Calculated properties

1. NaCa3SiS3 (Pban), (001) surface: DFT (r2SCAN) surface energy σ 0.26 J/m^2
2. Cs$_{2}$GeCl$_{4}$ (120) surface (Fmm2, no. 42): r2SCAN+rVV10 surface energy σ 0.22 J/m^2